Calculated properties

Formula & Space group & System & Theory & Result & experiment \\
\hline
rock-salt BaO & Fm-3m & - & GW (G₀W₀@HSE06) & calculated E_gap 4.30 eV & band gap = 3.8 eV \\
ZnBe₄S₅ & I4̄ & - & r2SCAN & elastic shear modulus 61 GPa; elastic modulus 150 GPa & - \\
LiMoO₃ & R3c & - & r2SCAN & calculated E_gap 0.00 eV & - \\
PaB₁₂ & Fm3̄m & compare: mixture & LDA & LDA equilibrium volume 7.83 Å^3/atom; E_f (LDA) -0.303 eV/atom & - \\
NaAu4In4 & I4/m & - & r2SCAN & atomic volume 25.8 Å^3/atom & - \\
Na₄Ti₂Ta₂O₁₁ & R3̄m & - & r²SCAN+U & atomic volume 13.0 Å^3/atom & - \\
NiCoAlO4 & P2/c & - & r²SCAN+U & heat of formation -1.98 eV/atom & - \\
spinel CdAl2S4 & Fd-3m & - & r²SCANh & net spin moment 0.00 μB per atom & - \\
Cs3BiTe4 & Cmc21 & - & PBE & calculated E_gap 0.23 eV & - \\
Li₂MnN₂ & I4̄2d & - & r2SCAN & site magnetic moment (max.) 2.47 μ_B; saturation magnetisation μ_0M_s 0.00 T; magnitude of the spin polarization at the Fermi level 0.0 %; energy gain of the FM state over the most stable alternative spin configuration -77.9 meV per magnetic atom & - \\
MgAu6Sb & Fm-3m & - & r²SCAN+rVV10 & heat of formation -0.09 eV/atom & - \\
Ag₂PdCl₄ & Cmce & - & HSE06 & calculated E_gap 2.24 eV & - \\
Ta₂VRu₃ & P2/m & - & PBE & energy gain of the FM state over the most stable alternative spin configuration 1 meV per magnetic atom & - \\
Rb₂AgCoCl₆ & P4/mmm & - & r²SCAN+U+rVV10 & density ρ 3.70 g/cm³; energy relative to the most stable decomposition products 20 meV per atom; D(EF) 0.16 per eV per atom & - \\
TlCuMnS2 & Cccm & - & r2SCAN & site magnetic moment (max.) 3.85 μ_B; saturation magnetisation μ_0M_s 0.00 T; energy gain of the FM state over the most stable alternative spin configuration -316 meV per magnetic atom & - \\
Co₂Zn & Fd3̄m & - & PBE & net spin moment 1.04 μB per atom & - \\